RPBE//rev-vdW-DF2 predicts that dissociation of adsorbed CH2CH(CH2)NH into CH2CH(CH2)N* and H* on Al-terminated NiAl(100) (remark: not checked against measurements) has a reaction energy with each species adsorbed separately of 0.36 eV.

HSE predicts that a Ga dangling bond (backed by three N) with Zn in place of the Ga near the interface of Al2SiO5 on GaN(0001) (0.8 Å into the GaN from interface 1, the Ga face, (0001), of GaN against Al2SiO5) (remark: one site in one model; shallow levels aren't counted) has an equilibrium defect charge state across the full band gap of GaN of 0.00 e.

PBEsol on r2SCAN+rVV10 geometries gives anatase-type TiO2 containing 1 oxygen vacancy and 2 Ti-site Y for every 24 formula units (lowest-energy configuration found, zero stress, space group Pm, axes of the ideal anatase cell with a ≤ b) (remark: not checked against measurements) a ⟨Z*_aa⟩ of O of -3.00 e, a bb component of the Born effective charge tensor averaged over O sites of -3.15 e and an avg. O Born effective charge (BEC, cc component) of -2.76 e.

r²SCAN predicts that Re at the W position in cubic WN (Pm-3m) (remark: not checked against measurements) has a dissolution energy of Re with elemental bulk Re and W as reference states of 0.72 eV.

collision-limit rate theory on PBE0-D3(BJ)//ωB97X-D3(BJ) gives the gas-phase ligand exchange Cu(dmap)2 + SiH3N(CH3)2 → Cu(N(CH3)2)(dmap) + SiH3OCH(CH2N(CH3)2)(CH3) (dmap: 1-dimethylamino-2-propoxide) (remark: not checked against measurements; no saddle was found, and the real rate may be far lower; a second search found a slower path, over a saddle) an upper bound on log10(k_∞/cm³ molecule⁻¹ s⁻¹) at 100 °C of -14.6, an upper bound on log10(k_∞/cm³ molecule⁻¹ s⁻¹) at 200 °C of -13.1, an upper bound on log10(k_∞/cm³ molecule⁻¹ s⁻¹) at 300 °C of -12.2 and an upper bound on log10(k_∞/cm³ molecule⁻¹ s⁻¹) at 400 °C of -11.6.

ωB97M-V//ωB97X-D3(BJ) gives the gas-phase dissociation Mn(OH)(Me-amd)⁺ → Mn(Me-amd)⁺ + OH (Me-amd: N,N'-dimethylacetamidinato) (remark: not checked against measurements) a 0 K dissociation energy of 3.10 eV.

HSE06 ΔSCF on r2SCAN geometries predicts that Ba at the Hf position adjacent to Ti at the Hf position in monoclinic HfO2 (charge -2, atom: Ba with 8 O at 2.38 to 3.26 Å, part of the defect) (remark: such values missed their lab check, which had only other elements) has a Ba 3d core-level binding energy shift relative to substitutional Ba on the Hf site in charge state -2 of 0.40 eV.

r²SCAN predicts that S at the C position adjacent to Ti at the Si position in 4H-SiC (4H polytype, charge +2, C3v symmetry, atom: the defect's S, with 3 Si and 1 Ti as neighbours) has an on-site force constant along the stiffest axis (all other atoms fixed) of 19.1 eV/Å², an on-site IFC (intermediate axis, other atoms fixed) of 18.8 eV/Å² and a smallest eigenvalue of the on-site force-constant matrix with all other atoms held fixed of 16.1 eV/Å².

r2SCAN with a full core hole predicts that an O atom (of a hydroxyl; neighbours Zn at 2.10 Å (which has 4 O), In at 2.17 Å (5 O), In at 2.65 Å (6 O); H at 0.974 Å; 0.97 Å from the defect) at interstitial H (charge +1; as a hydroxyl; nearest metals Ga at 2.4 Å, Zn at 2.5 Å, In at 2.6 Å, In at 3.1 Å and Zn at 3.1 Å) in melt-quenched amorphous InGaZnO4 (quench rate 3 K/ps) (1 eV smearing, energy calibration from the experimental ZnO peak position) (remark: such values missed their lab check; a learned potential made the glass) has an oxygen K-edge XAS onset (0.25 Mb cross-section threshold) of 533.54 eV, a center of gravity of the O K-edge absorption from 528 to 548 eV of 539.22 eV, a X-ray absorption peak energy E_p (O K edge, 1st of 3 peaks) of 535.9 eV, an energy position of oxygen K-edge XANES peak 2 of 3 of 539.2 eV and an O K-edge XANES peak position (peak 3 of 3) of 546.7 eV.

HSE gives Hf at the Y position adjacent to N at the O position in cubic Y2O3 (charge-state-specific ground-state geometry) (remark: the supercell may bias an open shell's anisotropy; its two charges lie on unlike sites or axes; not checked against measurements) a thermodynamic transition level ε(+1/0) relative to the valence band maximum at a hydrostatic volumetric strain of -1.5% of 2.039 eV, a thermodynamic transition level ε(+1/0) relative to the valence band maximum at a hydrostatic volumetric strain of +1.5% of 2.057 eV, a (+1/0) transition level above the valence band maximum under -2% biaxial (001) in-plane strain, for the lowest-energy orientation of 2.022 eV, a (+1/0) transition level above the valence band maximum under +2% biaxial (001) in-plane strain, for the lowest-energy orientation of 1.995 eV, a CTL (+1/0) from the valence band edge at -1% strain, [110] uniaxial loading, most favourable orientation of 2.040 eV and a CTL (+1/0) from the valence band edge at +1% strain, [110] uniaxial loading, most favourable orientation of 2.035 eV.

DD-PBE0 predicts that substitutional F on the O site in amorphous In-Ga-O (In:Ga = 2:1) (site-averaged) (remark: a learned potential made the glass; not checked against measurements; a lower hop is often missed; one hop doesn't show how mobile it is; the sites that gave a value needn't be typical) has a lowest single-hop migration barrier of F, charge +1 of 1.42 eV.

optB88-vdW on rev-vdW-DF2 geometries gives an ordered monolayer of the alkyne C12H5F17 (R-C≡CH → RCC* + ½ H2, R = 1H,1H,2H,2H-perfluorodecyl) on clean Ta(110) (grafting density 2.61 molecules/nm², 1 per simulation cell) (remark: not checked against measurements; noisy by about 0.05 eV) a work function of the surface without the monolayer of 4.99 eV.

LDA gives a 180°-twisted heterobilayer of MgCl2 atop ZrS2 with the stacking sequence AbC BaC (atomic planes listed from the bottom, A/B/C for anions, layers strained to share one in-plane unit cell) (remark: not checked against measurements) a VBM relative to the vacuum level above of -6.375 eV and a vacuum-aligned CBM (top-side vacuum reference) of -5.497 eV.

r2SCAN on HSE06 geometries predicts that Re on Ga's site in beta-Ga2O3 (C2/m) (charge +1, spin 3/2, on the Ga site with 6 O at a mean 2.00 Å, about Cs symmetry) has a spin population summed over all Ga atoms of 0.09 electrons, a spin population summed over all O atoms of 0.66 electrons and a spin population summed over all Re atoms of 2.26 electrons.

rev-vdW-DF2//r2SCAN+rVV10 gives the reaction InMe3 → InMe2* + Me* (dissociative adsorption) on Ru(0001), with a quarter layer of O in hcp hollows (2×2) (1.01 nm² cell) (remark: not checked against measurements) an adsorption energy prior to reaction, negative for binding of -1.08 eV and a product energy referenced to the separated reactants of -1.52 eV.

PBEsol on r2SCAN geometries predicts that dissolved Zr in trigonal V2N (P-31m) (element-rich limits at μ_i = μ_i(pure element) or where a vacancy formation energy reaches zero, other compounds neglected) (remark: the same calculation in r2SCAN missed its lab check) has an equilibrium activation energy Q for diffusion via V vacancies in the V-rich limit, measured from its lowest-energy site of 5.39 eV and an activation energy for V-vacancy-mediated diffusion at equilibrium under N-rich conditions, referenced to the most stable site of 3.71 eV.